Formula, Symmetry, Method, Result
Co9Te16, P2/m, r2SCAN, states at Fermi level with spin-orbit coupling 0.39 per eV per atom
BiSb3Te6, P21/m, r2SCAN shifted to the HSE06 gap + SOC, refractive index at long wavelengths 5.24; electronic permittivity 27.5; refractive index at 589 nm 4.74; birefringence at long wavelengths 1.203; birefringence at 589 nm 0.340; onset of direct absorption at 1 per μm 0.44 eV
Ba2Pd4InSn, P-3m1, r2SCAN, computed band gap with spin-orbit coupling 0.00 eV
VCu2, I4/mmm, r2SCAN, interband ε2 (0.5 eV) 62; interband ε2 (0.75 eV) 37; interband ε2 (1 eV) 28; interband ε2 (1.25 eV) 25; interband ε2 (1.5 eV) 21; interband ε2 (2 eV) 18
Tc3Pd, P63/mmc, r2SCAN, states at the Fermi level per eV per atom of its element (Tc 4d) 0.42; states at the Fermi level per eV per atom of its element (Pd 4d) 0.11
BaAgCd2, Cmcm, r2SCAN, plasma frequency 3.90 eV; rms Fermi velocity 6.21 ×10⁵ m/s; resistivity times mean free path 22.0 ×10⁻¹⁶ Ω m²; lowest plasma frequency 2.70 eV; highest plasma frequency 4.42 eV; resistivity times mean free path along best axis 15.9 ×10⁻¹⁶ Ω m²
BaSn2, P63/mmc, r2SCAN, interband ε2 (0.5 eV) 16; interband ε2 (0.75 eV) 13; interband ε2 (1 eV) 13; interband ε2 (1.25 eV) 13; interband ε2 (1.5 eV) 16; interband ε2 (2 eV) 19
ZrTaIr2, Pmma, r2SCAN, absorption of a small sphere in water (400 to 700 nm) 11 μm²/μm³; absorption of a small sphere in water (700 to 1350 nm) 5.1 μm²/μm³
La3TiAl8, R3m, r2SCAN, plasma frequency 2.58 eV; rms Fermi velocity 3.36 ×10⁵ m/s; resistivity times mean free path 27.1 ×10⁻¹⁶ Ω m²; lowest plasma frequency 2.41 eV; highest plasma frequency 2.66 eV; resistivity times mean free path along best axis 24.9 ×10⁻¹⁶ Ω m²
Ca2Ir4Ga3Sn, P-4m2, r2SCAN, states at the Fermi level 0.40 per eV per atom
KCe2Se4, Imma, r2SCAN+rVV10, states at the Fermi level per eV per atom of its element (Ce 5d) 0.012; states at the Fermi level per eV per atom of its element (Ce 4f) 5.28; states at the Fermi level per eV per atom of its element (Se 4p) 0.006
NbMo2, Fmmm, r2SCAN, states at the Fermi level 0.52 per eV per atom